First-principles data

PBEsol on rescaled r2SCAN geometries run on an extra S atom in amorphous Ti37Al27C36, mean over cells, without zero-point energy (remark: not checked against measurements; a cell of the glass isn't fully settled; the settled glass's own saddles weren't calculated, which makes the barrier unsure; for H in metallic glasses such barriers are mostly above the measured ones; a learned potential made the glass) finished: activation energy Q_p for permeation from gaseous triplet S2 on a per-atom basis = -0.33 eV
DFT (r2SCAN) run on additional Cl atom in a-Ta50C25N25, mean of the supercells, without zero-point correction (remark: not checked against measurements; for H in metallic glasses such barriers are mostly above the measured ones; a learned potential made the glass) finished: activation energy of permeability (per atom, from Cl2 gas) = 3.88 eV
RPBE on rescaled r2SCAN geometries run on additional Cl atom in a-TiN, in one cell, at the highest saddle of the easiest endless path, with nearby atoms Ti 2.23, Ti 2.39, Ti 2.46, Ti 2.54, N 2.55, Ti 2.66, Ti 2.76 Å away, without zero-point energy (remark: not checked against measurements; one hop may have a higher saddle; the chain of hops may not join up in DFT; for H in metallic glasses such barriers are mostly above the measured ones; a learned potential made the glass) finished: activation energy of permeability (per atom, from Cl2 gas) = 2.76 eV
RPBE on rescaled r2SCAN geometries run on additional Br atom in a-Ru50Ta50, in one cell, at the highest saddle of the easiest endless path, with nearby atoms Ru 2.33, Ta 2.39, Ta 2.50, Ru 2.61, Ru 2.71, Ta 2.74, Ta 2.77, Ta 2.85 Å away, without zero-point energy (remark: not checked against measurements; the chain of hops may not join up in DFT; for H in metallic glasses such barriers are mostly above the measured ones; a learned potential made the glass) finished: activation energy of permeability (per atom, from Br2 gas) = 4.30 eV
DFT (r2SCAN) run on additional S atom in a-TaN, mean of the supercells, without zero-point correction (remark: not checked against measurements; the glass itself settled at a saddle, which makes this unsure; one hop may have a higher saddle; leaves out a cell with no converged saddle; for H in metallic glasses such barriers are mostly above the measured ones; a learned potential made the glass) finished: activation energy Q_p for permeation from gaseous triplet S2 on a per-atom basis = 3.15 eV
RPBE on rescaled r2SCAN geometries run on an extra C atom in amorphous Ru37Ta37N26, in one cell, at the highest saddle of the easiest endless path, with nearby atoms Ru 1.86, Ru 1.87, Ta 2.10, Ru 2.18 Å away, without zero-point energy (remark: not checked against measurements; an unconverged hop may be higher; for H in metallic glasses such barriers are mostly above the measured ones; a learned potential made the glass) finished: Q_perm per atom, from diamond = 1.77 eV, E_a for diffusion = 2.08 eV
RPBE on rescaled r2SCAN geometries run on an extra Br atom in amorphous Ta2N, in one cell, at the highest saddle of the easiest endless path, with nearby atoms Ta 2.47, Ta 2.51, Ta 2.52, Ta 2.56, Ta 2.58, Ta 2.76 Å away, without zero-point energy (remark: not checked against measurements; for H in metallic glasses such barriers are mostly above the measured ones; a learned potential made the glass) finished: activation energy of permeability (per atom, from Br2 gas) = 4.47 eV
PBEsol on rescaled r2SCAN geometries run on additional He atom in a-MoN, mean of the supercells, without zero-point correction (remark: not checked against measurements; an unconverged hop may be higher; the chain of hops may not join up in DFT; a lower path may have been missed; for H in metallic glasses such barriers are mostly above the measured ones; a learned potential made the glass) finished: E_P per atom, from He gas = 3.73 eV, E_a for diffusion = 2.82 eV
PBEsol on rescaled r2SCAN geometries run on additional F atom in a-Ta75Si25, individual cell, highest-lying saddle on the easiest path for long-range transport, Ta at 2.10, 2.11, 2.47 Å, zero-point vibrational energy omitted (remark: not checked against measurements; for H in metallic glasses such barriers are mostly above the measured ones; a learned potential made the glass) finished: activation energy of permeability (per atom, from F2 gas) = -0.56 eV, E_a for diffusion = 1.55 eV
DFT (r2SCAN) run on additional N atom in a-Ta75Si25, single supercell, highest transition state along the optimal percolating route, d(Si) = 1.82 Å, d(Ta) = 2.12, 2.14, 2.36, 2.44, 2.65 Å, no ZPE (remark: not checked against measurements; for H in metallic glasses such barriers are mostly above the measured ones; a learned potential made the glass) finished: activation energy of permeability (per atom, from N2 gas) = -0.51 eV
RPBE on rescaled r2SCAN geometries run on additional Cl atom in a-Ir45Ta55, mean of the supercells, without zero-point correction (remark: not checked against measurements; an unconverged hop may be higher; for H in metallic glasses such barriers are mostly above the measured ones; a learned potential made the glass) finished: activation energy of permeability (per atom, from Cl2 gas) = 3.67 eV
PBEsol on rescaled r2SCAN geometries run on an extra N atom in amorphous Ru70Ta30, in one cell, at the highest saddle of the easiest endless path, with nearby atoms Ru 1.97, Ru 2.00, Ru 2.01, Ru 2.09, Ta 2.13, Ta 2.59 Å away, without zero-point energy (remark: not checked against measurements; for H in metallic glasses such barriers are mostly above the measured ones; a learned potential made the glass) finished: activation energy of permeability (per atom, from N2 gas) = 0.51 eV
RPBE on rescaled r2SCAN geometries run on additional S atom in a-WSi2, in one cell, at the highest saddle of the easiest endless path, with nearby atoms Si 2.11, Si 2.12, Si 2.34, W 2.72 Å away, without zero-point energy (remark: not checked against measurements; for H in metallic glasses such barriers are mostly above the measured ones; a learned potential made the glass) finished: activation energy Q_p for permeation from gaseous triplet S2 on a per-atom basis = 2.69 eV
RPBE on rescaled r2SCAN geometries run on an extra H atom in amorphous Ta50C25N25, in one cell, at the highest saddle of the easiest endless path, with nearby atoms Ta 1.80, Ta 1.84, C 1.85, Ta 2.19, Ta 2.25 Å away, without zero-point energy (remark: not checked against measurements; a cell of the glass isn't fully settled; the settled glass's own saddles weren't calculated, which makes the barrier unsure; for H in metallic glasses such barriers are mostly above the measured ones; a learned potential made the glass) finished: activation energy of permeability (per atom, from H2 gas) = 1.05 eV, E_a for diffusion = 1.42 eV
DFT (r2SCAN) run on an extra B atom in amorphous Ru50Ta50, in one cell, at the highest saddle of the easiest endless path, with nearby atoms Ru 2.02, Ru 2.09, Ta 2.24, Ta 2.26, Ta 2.28, Ta 2.74, Ta 2.84 Å away, without zero-point energy (remark: not checked against measurements; a learned potential made the glass) finished: activation energy of permeation per B atom, w.r.t. α-rhombohedral B = 0.39 eV, E_a for diffusion = 1.71 eV
RPBE on rescaled r2SCAN geometries run on additional H atom in a-Ru70Ta30, single cell, highest saddle of the easiest percolating path, neighbours Ru 1.68, Ta 1.93, Ta 1.94 Å, no ZPE (remark: the same calculation in r2SCAN missed its lab check on diffusion barriers; for H in metallic glasses such barriers are mostly above the measured ones; a learned potential made the glass) finished: activation energy of permeability (per atom, from H2 gas) = 0.53 eV, E_a for diffusion = 0.48 eV